Simulation summary

(001)-oriented ferroelectric KNbO3 film (P4mm) sandwiched between short-circuited iridium-terminated IrAl(001) electrodes, 16 cation planes thick, ending in NbO2 below and KO above, CsCl-type IrAl strained to fit the film, abrupt single-domain model, polarized toward the top interface, planes counted from the interface that the polarization points away from by r²SCAN+rVV10 (remark: not checked against measurements; the electrode is strained by up to 6.1%) -> out-of-plane polar off-centering of cations relative to anions in cation plane 1 0.02 Å, out-of-plane polar off-centering of cations relative to anions in cation plane 2 0.13 Å, out-of-plane polar off-centering of cations relative to anions in cation plane 3 0.14 Å, out-of-plane polar off-centering of cations relative to anions in cation plane 4 0.09 Å, out-of-plane polar off-centering of cations relative to anions in cation plane 5 0.14 Å, out-of-plane polar off-centering of cations relative to anions in cation plane 6 0.09 Å